Crystal  Space group  Case  Method  Remark  Result
Hg4Cd3MgTe8  Pmm2  neutral mercury-on-cadmium antisite defect (site 1 of 3), 32-atom supercell, referenced to the pure elements  DFT-LDA  doubtful: it includes the strain energy of another functional's geometry  formation energy 0.36 eV
Ta2VC2  Immm  -  r2SCAN meta-GGA  -  length of lattice vector a 3.036 angstrom; lattice constant b 4.446 angstrom; unit-cell edge length c 8.906 angstrom; crystal density 12.07 g/cm^3; nearest-neighbor distance averaged over all atoms 2.106 angstrom; mean separation ⟨d⟩ between vanadium and its 4 closest neighbors 2.096 angstrom
TaGe  F-43m  -  DFT (PBEsol)  -  calculated band gap 0.00 eV
Sn3RuY  I4mm  tantalum-on-yttrium substitution, substituted fraction x = 1/5  r2SCAN meta-GGA  -  length of lattice vector a 4.717 angstrom; unit-cell edge length c 11.09 angstrom; mean dopant-site bond length (CN = 17) 3.744 angstrom; relative change in mean atomic volume 1.342 %
Zr4Ti3N7  P-1  neutral Ti-on-Zr antisite (site 1 of 2), 28-atom cell, from the pure elements  r2SCAN meta-GGA  -  formation energy 0.15 eV
Al2In4N5As  Cm  -  HISS  -  mean density of states in a window of roughly ±0.4 eV centred on E_F 0.036 states/eV per atom
MgCdZn2Te4  P3m1  (11-20) surface, 6.6 Å film  r2SCAN meta-GGA  -  ionization potential 5.82 eV
As  P-3m1  neutral vacancy, 36-atom supercell, referenced to the pure elements  HSE06+D3(BJ)  doubtful: it includes the strain energy of another functional's geometry  formation energy 2.41 eV
Pt2Ta2ZrSe10  P3m1  antimony-on-platinum substitution (site 2 of 2), substituted fraction x = 1/6  HSE06+D3(BJ)  doubtful: it includes the strain energy of another functional's geometry  ΔE_sub 1.17 eV
HgZnSSe  Pm  (010) surface, 10.1 Å film  DFT-LDA  -  EA 4.79 eV
AlGaSb2  R3m  neutral antimony monovacancy (next to 4 Al), periodic cell with 32 atoms  r²SCAN+SOC  -  calculated HOMO-LUMO gap 0.000 eV
CaLaGaS4  P21/m  -  SevenNet-l3i5 (machine-learned potential)  -  volume 23.9 A^3/atom
Pd2Pt9V  P4/mmm  chromium-on-vanadium substitution, substituted fraction x = 1/4  OFR2  -  mean density of states in a window of roughly ±0.4 eV centred on E_F 1.281 states/eV per atom; spin polarisation of the electronic states near the Fermi level 10.83 %; largest local spin magnetic moment μ_spin 2.958 μB
SnPo  F-43m  (110) surface, 5.1 Å film  DFT-LDA  -  ionization potential 4.83 eV
Y3Ge2Si2(001) slab  C2/m  20.0 Å thick film  HSEsol  -  calculated band gap 0.00 eV
GaNiSc2(110) slab  P4/mmm  9.1 Å thick film  HISS  -  mean density of states in a window of roughly ±0.2 eV centred on E_F 0.534 states/eV per atom